First-principles data

1. HfZnP in P21/m: r2SCAN+rVV10 formation energy -0.9 eV atom⁻¹
2. iron gold arsenide Fe2Au5As3 in P21: r2SCAN+rVV10 magnetic moment 0.0 μB/atom
3. manganese carbide Mn3C in Pnma: DFT-r2SCAN (remark: the magnetic order is undecided) highest magnetic moment on any atom 2.86 μB, magnetic polarization J 0.73 T, modulus of the electron spin polarization P(EF) 18 %
4. YMo3O6 in Ia-3: r2SCAN+U formation energy -2.3 eV atom⁻¹
5. lanthanum magnesium nickel nitride LaMgNiN3 in P21/m: DFT-r2SCAN (remark: the magnetic order is undecided) highest magnetic moment on any atom 0.75 μB, magnetic polarization J 0.11 T, modulus of the electron spin polarization P(EF) 99 %, ferromagnetic stabilization energy relative to the lowest competing magnetic order 0.0 meV per magnetic atom
6. Mn-Ir compound Mn5Ir3 in P-4m2: DFT-r2SCAN magnetic moment 0.4 μB/atom
7. iron nickel silicide Fe2Ni3Si3 in Cmcm: DFT-r2SCAN shear modulus 79 GPa, Young's modulus E 208 GPa
8. Sr2Al2TiO7 in P-421m: DFT-r2SCAN magnetic moment 0.0 μB/atom
9. Ag3Fe3Al2O3F12 in R32: DFT-r2SCAN V/N 13 Å³/atom
10. scandium selenide Sc3Se5 in P-1: r2SCAN+rVV10 theoretical density 4.58 g/cm³, energy relative to the most stable decomposition products 43 meV/atom, cohesive energy Ec 5.08 eV atom⁻¹
11. CsBe(SO4)F in P213: HSEsol computed smallest valence-to-conduction band separation at the same k-point 8.28 eV, theoretical density 3.48 g/cm³, energy relative to the most stable decomposition products -37 meV/atom
12. In2AsN in I-42d: r2SCAN+rVV10 formation energy -0.2 eV atom⁻¹